Crystal; Theory; Remark; Thermodynamic threshold energy at 0 K [eV]
gas-phase dissociative electron attachment e⁻ + TaO(OH)(OtBu)2 → TaO(OtBu)2 + OH⁻; PBE0-D3(BJ)//ωB97X-D3(BJ); not checked against measurements; 3.80